According to SevenNet-0 (machine-learned potential), Mg2S3Se3Zn4 in P2/m has a formation energy of -0.71 eV/atom.